| compound | symmetry | method | volume [Å³/atom] |
|---|---|---|---|
| URuGe | #189 | DFT (r2SCAN) | 18 |